{"formula": "ordered PbSe0.375S0.625", "sg": "P2/m", "xc": "WC", "remark": "doubtful: the gap is so narrow that the bands may be inverted", "electron effective mass [m0]": 0.13}
{"formula": "ordered Al0.75Ga0.25P0.25As0.75", "sg": "Cm", "xc": "DFT-r2SCAN", "remark": "doubtful", "electron effective mass [m0]": 0.31}
{"formula": "InSbSe", "sg": "Cm", "xc": "r2SCAN+rVV10", "electron effective mass [m0]": 0.27}
{"formula": "Ag2CaGeS4", "sg": "I222", "xc": "DFT-r2SCAN", "electron effective mass [m0]": 0.27}
{"formula": "Ca2CrNbO6", "sg": "P21/c", "xc": "DFT-r2SCAN", "remark": "not the ground state", "electron effective mass [m0]": 0.77}
{"formula": "SnCdAg2S3Se", "sg": "Cm", "xc": "TASK", "electron effective mass [m0]": 0.19}
{"formula": "Ba2SrLu4O9", "sg": "R3", "xc": "DFT-PBEsol", "electron effective mass [m0]": 0.41}
{"formula": "AlGaSe3", "sg": "C2/m", "xc": "r2SCAN+D3(BJ)", "remark": "doubtful", "electron effective mass [m0]": 0.21}